First-principles data

[DFT (r2SCAN)] Fr2NaTl3Cl6 (Amm2, orthorhombic): mh* (harmonic average over directions) = 0.887 m_0
[DFT (PBEsol)] InGa3N4 (R3m, rhombohedral), +1.5% shear strain between [1-100] and [11-20]: strain energy = 0.851 meV per atom, shear stress component = 1.470 GPa
[DFT (PBEsol)] CdGeAsP (I2_12_12_1, orthorhombic): theoretical bandgap = 0.25 eV
[DFT (PBEsol)] WC-type NbN, +3.6% shear strain between [11-20] and [0001]: D(E) averaged from about 0.2 eV below to about 0.2 eV above EF = 0.130 states/eV per atom, strain energy = 10.07 meV per atom, shear stress component = 8.383 GPa